NbCoGeH (space group P4/nmm, #129) / DFT (r2SCAN) / volume 11.1 Å³ per atom